With ωB97M-V//PBE0-D3(BJ), we obtain for gaseous [W(NMe2)5]2 (remark: spin-contaminated; a ground state's spin is unsure) a singlet–triplet gap, E(triplet) − E(singlet) of 0.0 kJ mol⁻¹.
With r²SCAN+rVV10, we obtain for wurtzite GaN containing 8.33 at.% indium relative to total cations ((0001) film, +3% biaxial strain, one Ga$_{44}$In$_{4}$N$_{48}$ SQS) a cell volume normalized per cation site of 24.26 Å³, a c-to-a ratio of 1.555, an average internal parameter u of 0.3845 and an average in-plane stress (positive = tensile, negative = compressive) of 11.5 GPa.
Calculations on Ru(CH3C(CH2)CH3)Cl3* → RuCl3* + CH3C(CH2)CH3* on the Al-terminated RuAl(100) surface with harmonic transition-state theory on rev-vdW-DF2 (remark: this method missed its lab check on barriers; a bond is so stretched that an adsorbate may be little more than its pieces; only an estimate, as no saddle converged) yield a common logarithm of the rate constant of the back reaction in s⁻¹ per site, at 300 °C and unit coverages of 9.7.
With scalar-relativistic r²SCAN, we obtain for the Fe + Hf system (two neutral atoms in free space) (lowest electronic state identified) a HOMO eigenvalue at an interatomic distance of 0.3 Å of -6.15 eV, a HOMO eigenvalue at an interatomic distance of 0.35 Å of -5.56 eV, a HOMO eigenvalue at an interatomic distance of 0.4 Å of -5.03 eV, a HOMO eigenvalue at an interatomic distance of 0.45 Å of -4.40 eV, a HOMO eigenvalue at an interatomic distance of 0.5 Å of -3.91 eV and a HOMO eigenvalue at an interatomic distance of 0.6 Å of -3.36 eV.
Calculations on the reaction O-[C3H9Si]* + Mo(NMe2)4 → O-Mo(NMe2)3* + [C3H9Si]NMe2 (Mo(NMe2)4 = tetrakis(dimethylamido)molybdenum) at a full inhibitor layer of (dimethylamino)trimethylsilane (bound by SiMe3(NMe2) + H* → SiC3H9* + C2H7N; 2.8 per nm²) on amorphous SiO2 with 4.1 OH per nm² (1.45 nm² cell) with r²SCAN+rVV10 (remark: one patch of a glass that a learned potential made; the slab has a lower form) yield a q$_{Bader}$ of the reacting O atom at the transition state of -1.57 e, a q$_{Bader}$ of the reacting Si atom at the transition state of 2.94 e, a q$_{Bader}$ of the reacting Mo atom at the transition state of 1.92 e and a q$_{Bader}$ of the reacting N atom at the transition state of -1.39 e.
Calculations on gaseous InH(NMe3)⁻ (doublet, in loosely held pieces, anion of: hydrido(trimethylamine)indium) with ωB97X-D3(BJ) (remark: the ion is at best metastable) yield a minimum In-H distance of 1.881 Å and a r(In-N) of 4.314 Å.
Calculations on Ru incorporated on the Ta sublattice in ferroelectric lithium tantalate (R3c) with DD-RSH-CAM yield a d$_{NN}$(Ru–O) at q = +3 of 1.80 Å, a displacement of Ru from the lattice site in charge state +3 of 0.27 Å, a d$_{NN}$(Ru–O) at q = +2 of 1.81 Å, a displacement of Ru from the lattice site in charge state +2 of 0.22 Å, a d$_{NN}$(Ru–O) at q = +1 of 1.84 Å and a displacement of Ru from the lattice site in charge state +1 of 0.15 Å.
With ωB97M-V//ωB97X-D3(BJ), we obtain for gaseous C2F5CH2OH (name: 2,2,3,3,3-pentafluoro-1-propanol) an O 2p contribution to the orbital from which the electron is removed in vertical ionisation of 60 %, a C 2p contribution to the orbital from which the electron is removed in vertical ionisation of 17 %, a F 2p contribution to the orbital from which the electron is removed in vertical ionisation of 11 %, a H 1s contribution to the orbital from which the electron is removed in vertical ionisation of 8 % and a root-mean-square orbital radius r$_{rms}$ of the electron removed by vertical ionization of 1.6 Å.
Calculations on a free-standing (111) film of 5 cation layers cut from cubic P-43m HfO2 (at +3% biaxial strain, bare, held to its symmetry) with r²SCAN+rVV10 (remark: not checked against measurements) yield an energy of the corresponding bulk at the same strain with respect to unstrained monoclinic (P21/c) bulk of 202.6 meV per cation.
Calculations on the gas-phase dissociative ionization e⁻ + Nb(NtBu)Br → Nb(NtBu)⁺ + Br + 2 e⁻ with r²SCAN-D4//ωB97X-D3(BJ) (remark: not checked against measurements) yield a reaction threshold energy from thermochemistry at 0 K of 10.60 eV.
Calculations on an ordered monolayer of the thiol C10H5F17S (R-SH → RS* + ½ H2, R = 1H,1H,2H,2H-perfluorodecyl) on (111) face of bare copper with optB88-vdW on rev-vdW-DF2 geometries (remark: this kind of calculation missed its lab check; without the metal adatoms that real thiolates bind) yield a packing density with the lowest energy per molecule among 2.6, 3.04 and 3.64 of 3.04 molecules/nm².
Calculations on RuO(OH)* dissociation into RuO* and OH* on Ru(10$\bar{1}$5) with harmonic transition-state theory on RPBE//rev-vdW-DF2 (remark: the barrier may be too low, as DFT didn't follow the whole path) yield a log10 of the forward rate constant in s⁻¹ at 200 °C of 9.8, a log10 of the forward rate constant in s⁻¹ at 300 °C of 10.3, a log10 of the forward rate constant in s⁻¹ at 400 °C of 10.7 and a common logarithm of the rate constant of the back reaction in s⁻¹ per site, at 300 °C and unit coverages of 5.5.
With r²SCAN+rVV10, we obtain for the reaction Si2H5* + H* → SiH2* + SiH4(g) (elimination from an adsorbed fragment; the group's SiH3 leaves with the other site's H) at neighbouring atoms of two dimers in one row (Ge-Si2H5 and Ge-H) on otherwise H-covered Si(001)-2×1 (2.36 nm² cell) (remark: not checked against measurements) a reaction energy with products at infinite separation of 1.06 eV, a reaction energy ΔE before by-product desorption, products adsorbed of 0.83 eV and a product desorption energy of 0.23 eV.
Calculations on the gas-phase dissociative ionization e⁻ + MoCp(NH2) → MoCp⁺ + NH2 + 2 e⁻ with ωB97M-V//ωB97X-D3(BJ) (remark: not checked against measurements) yield a reaction threshold energy from thermochemistry at 0 K of 9.99 eV.
Calculations on one Mn atom on free-standing monolayer 1H-WS2 with a vacancy of one W and all its six S neighbours with RPBE on r²SCAN+rVV10 geometries (remark: the same calculation in r2SCAN+rVV10 missed its lab check; the empty opening is metastable) yield an adsorption energy at the most stable site, relative to the isolated atom (positive = bound) of 5.27 eV and an energy at the most stable site relative to an adatom on the pristine sheet of -5.32 eV.
With r²SCAN+rVV10//rev-vdW-DF2, we obtain for TiI4* → TiI3* + I* on the Al-terminated Al3Ti(110) surface (remark: this method puts whole depositions too far uphill; may include the slab's own magnetism) a ΔE$_{rxn}$ (species adsorbed separately) of -0.06 eV.
With PBE0-D3(BJ)//ωB97X-D3(BJ), we obtain for the gas-phase ion-pair formation e⁻ + Si(NEt2)2 → Si(NEt2)⁻ + NEt2⁺ (rearranged) + e⁻ (remark: not checked against measurements; a ground state's spin is unsure) a reaction threshold energy from thermochemistry at 0 K of 8.23 eV.
With HSE, we obtain for Be incorporated on the C sublattice in 4H-silicon carbide (C k-site, spin moment 2 μB at q = +2, 3 μB at q = +1, not the ground-state structure at q = +2 but a metastable one) (remark: it has rearranged away from the named sites; one charge is never the lowest (negative U)) a mass-weighted displacement ΔQ between charge states +2 and +1 of 6.08 amu^½ Å and a maximum displacement of any atom between the q = +2 and q = +1 geometries of 1.82 Å.
With ωB97M(2)//PBE0-D3(BJ), we obtain for the gas-phase reaction SiHCl3 + NH3 → SiCl3(NH2) + H2 an enthalpy of reaction at 298 K of -58.8 kJ mol⁻¹.
Calculations on an O atom (bonded to 3 Ga; 3.02 Å from the defect) at interstitial H (charge -1; as H on metal; nearest metals Ga at 1.6 Å, Ga at 2.1 Å, Ga at 2.8 Å, Ga at 2.8 Å and Ga at 3.5 Å) in Ga$_{2}$O$_{3}$ in the amorphous phase with LAK on r²SCAN geometries (remark: such values missed their lab check; a learned potential made the glass; usually not the lowest form at this charge) yield a ¹⁷O quadrupolar coupling constant C_Q of 5.35 MHz.
With LAK on r²SCAN geometries, we obtain for an In atom (bonded to 5 O at 2.03 to 2.27 Å) in amorphous InGaZnO$_{4}$ quenched at 270 K/ps (no defects, quench #6) (remark: such values missed their lab check, which had only other elements; a learned potential made the glass) a ¹¹⁵In C_Q of -236 MHz.
With ωB97M-V/SMD//B3LYP-D4, we obtain for the first transition state for Si-N bond breaking in silicon nitride wet etching (cluster model Si(OH)$_{3}$-NH$_{2}$, aqueous, H2O attack assisted by NH$_{3}$) (3 further explicit waters, etchant at 1 mol/L, associative path; at this point: Si-O forms and H transfer) a Wiberg bond index (WBI) for the Si-N bond to the departing group of 0.47, an IAO net charge q(Si) of the central atom of 1.84 e, an intrinsic atomic orbital (IAO) charge of the departing nitrogen of -0.77 e and a Wiberg bond index (WBI) for the incipient Si–O bond of 0.22.
With HSE06 on r²SCAN geometries, we obtain for an O atom (bonded to 3 In; 3.19 Å from the defect) at interstitial H (charge -1; as a hydroxyl; nearest metals Zn at 2.5 Å, In at 2.6 Å, In at 2.7 Å, In at 3.4 Å and In at 3.6 Å) in amorphous phase of In-Ga-Zn-O with 10:1:1 cation stoichiometry (remark: such values missed their lab check; a learned potential made the glass; it may ionize in a larger cell; metals trap two of the electrons, and in HSE06 such forms are almost never as stable as charge +1; includes a lasting rearrangement of the glass) a ¹⁷O quadrupolar coupling constant C_Q of 5.00 MHz.
Calculations on a free-standing 0.18 nm thick (010) film of Ni2Si (Pnma) (1 atomic layer, 300 K, current along [100]) with PBEsol on rescaled r²SCAN geometries (remark: not checked against measurements) yield a G$_{ball}$/W of 2.75 G₀/nm, a Sharvin conductance per unit area of 1.16 ×10¹⁵ S/m², a per-area ballistic conductance ratio (G/A)/(G/A)_bulk of 1.69, a σ/σ$_{bulk}$ in the constant relaxation time approximation with τ = τ$_{bulk}$ of 1.85 and a majority-spin fraction of the ballistic conductance of 64 %.